{"formula": "orthorhombic InTi", "sg": "Pmma", "xc": "HSEsol", "calculated VBM–CBM gap [eV]": 0.0}